DFT results

With r2SCAN+U, we obtain for the (10-14) Ba3NiO4 surface [R-3] a surface energy σ of 0.67 J/m2. With r2SCAN, we obtain for CaRh [Pm-3m] a bulk modulus of 77 GPa. Calculations on Fe14CoAl [Cmmm] with r2SCAN yield a mass per unit volume of 7.65 g/cm^3, an energy above the convex hull of competing phases of 11 meV per atom, a cohesive energy E_c of 4.68 eV/atom and a density of states at the Fermi level of 0.48 per eV per atom. Calculations on CaMnSe2 [R-3m] with r2SCAN+rVV10 yield a formation enthalpy of -1.58 eV/atom. With rev-vdW-DF2, we obtain for orthorhombic SiS2 [Ibam] a calculated band-gap energy of 2.56 eV. With r2SCAN, we obtain for Th4Ge3Se [I4/mmm] a bulk modulus of 94 GPa. With diffusion Monte Carlo on cohesion (with LDA's fixed nodes), we obtain for Zr2N2S [P63/mmc] an atomisation energy per atom calculated with diffusion QMC of 6.93 eV/atom. Calculations on TlCu3S2 [C2/m] with HSE06 yield a calculated minimum direct energy gap of 1.32 eV. With HSE06, we obtain for Ga4SnSb2Se [I-42m] a calculated minimum direct energy gap of 0.45 eV and a calculated band-gap energy (incl. SOC) of 0.31 eV. With G0W0@r2SCAN, we obtain for Hg2ZnTe3 [Cc] a smallest direct quasiparticle gap from G0W0 on top of r2SCAN of 0.57 eV and a difference between the direct and fundamental band gaps (G0W0 from r2SCAN) of 0.00 eV. Calculations on alpha-TeO2 [P41212] with AFQMC on cohesion (against r2SCAN+rVV10) yield an auxiliary-field quantum Monte Carlo correction to the cohesive energy of -0.19 eV/atom. Calculations on OsSbS [P21/c] with r2SCAN+rVV10 yield a mass per unit volume of 10.30 g/cm^3, an energy above the convex hull of competing phases of -51 meV per atom and a cohesive energy E_c of 5.17 eV/atom. In the lab, OsSbS (P21/c) shows a density of 10.35 g/cm³ (arsenopyrite type, 298 K, X-ray density). Calculations on HgAsP [I212121] with HSE06 yield a calculated band-gap energy of 0.00 eV. Calculations on rock-salt BaS [Fm-3m] with diffusion Monte Carlo on cohesion (with LDA's fixed nodes, against r2SCAN) yield a cohesive energy correction ΔE_coh from diffusion quantum Monte Carlo of -0.12 eV/atom. Calculations on Sr3(AsO4)2 [R-3m] with r2SCAN+rVV10 yield a calculated band-gap energy of 5.06 eV. Calculations on Hf5TaOs4 [P4/mmm] (compare: mixture) with PBEsol against the same mixture relaxed again yield a ΔE vs. competing-phase mixture (PBEsol) of 32 meV per atom.